Simulation summary

| formula | space group | case | method | remark | result |
|---|---|---|---|---|---|
| [Co(C₂H₄NO₂)(H₂O)₄]+ (solvent: water) | - | octahedral, quartet, ligand bound by 1 amine N and 1 carboxyl O; ligand, in any protonation state: glycinate | B3LYP-D4/C-PCM with no outer waters | - | O–H distance for the bond involving the most positive hydrogen atom 0.971 Å; zero-point vibrational energy (ZPVE) 440.0 kJ/mol; number of atoms coordinated to Co 6 |
| indium monophosphide (InP) | No. 216 | H interstitial at the P-core 90° Shockley partial dislocation, Burgers vector 1/6⟨112⟩, line along ⟨110⟩, glide plane (111), core structure: glide set, with the double-period reconstruction, one defect per 16.7 Å of line | HSE06 on r2SCAN geometries | the same calculation in r2SCAN missed its lab check in Si; includes the potential of a charged line, which depends on the cell | defect–dislocation binding energy at EF = EV + 0.55 eV, positive for attraction 0.31 eV; defect–dislocation binding energy at EF = EV + 1.35 eV, positive for attraction 1.84 eV |
| monoclinic (P21/c) ZrO₂ where La and Si occupy 6.25% and 3.12% of the cation sites and compensating vacancies occupy 1.56% of the O sites | - | relaxed lattice parameters and positions (zero stress), one Zr₂₉La₂SiO₆₃ SQS, no configurational averaging | DFT-r2SCAN | not checked against measurements; the monoclinic phase is strongly distorted | pseudocubic short-axis length 5.207 Å; intermediate pseudocubic lattice constant 5.219 Å; longest pseudocubic axis 5.392 Å |
| Si(111), with one H on each top Si atom | - | ordered monolayer of the alkyne C12H5F17 (Si-H* + R-C≡CH → Si-CH=CHR*, R = 1H,1H,2H,2H-perfluorodecyl), 2.61 molecules per nm², 1 per cell | optB88-vdW on rev-vdW-DF2 geometries | this kind of calculation missed its lab check; such changes were mostly too negative | WF shift vs. uncoated substrate (flat-band vacuum-level step) 0.65 eV |
| tetragonal rutile tin(IV) oxide | - | substitutional W impurity at the Sn site, charge +2, atom: O with 1 W at 1.93 Å and 2 Sn at 2.17 to 2.18 Å, 1.9 Å from the defect | r2SCAN ΔSCF | such values missed their lab check | O 1s binding energy shift with respect to the pristine bulk 1.16 eV; O 1s initial-state CLS vs. defect-free bulk 1.52 eV; ΔEB(O 1s) due to final-state effects (vs. the pristine host) -0.36 eV |
| CH₃CH₂CH₂C on Co(0001) | - | - | RPBE//rev-vdW-DF2 | the same calculation in rev-vdW-DF2 missed its lab check | ΔE_form (ref. CH₄(g) and H₂(g)) 3.80 eV |
| Ti(NH)Cl₂* dissociation into TiCl₂* and NH* on the N/Ti-terminated TiN(100) surface | - | - | r2SCAN+rVV10//rev-vdW-DF2 | the same calculation in rev-vdW-DF2 missed its lab check; the barrier may be too low, as DFT didn't follow the whole path | energy barrier for the surface reaction from the adsorbed initial state 2.56 eV |
| H-covered In0.5Ga0.5P(001)-2×2 | - | reaction PH3(g) + H* → PH2* + H2(g) (exchange with a surface group; the molecule's H atom bonds to the surface group's H atom, and the rest of the molecule stays on the surface) at a surface P atom, one H on each dimer, 1.28 nm² cell | transition-state theory on rev-vdW-DF2//r2SCAN+rVV10 | not checked against measurements; one random arrangement of the alloy | log10 of the reaction rate per free site in s⁻¹ from the gas at 1 Torr and 400 °C -6.3; log10 of the reaction rate per free site in s⁻¹ from the gas at 1 Torr and 550 °C -4.6; log10 of the reaction rate per free site in s⁻¹ from the gas at 1 Torr and 700 °C -3.5; log10(k/s⁻¹) from the adsorbed state at 400 °C 0.7; log10(k/s⁻¹) from the adsorbed state at 550 °C 2.7; log10(k/s⁻¹) from the adsorbed state at 700 °C 4.0 |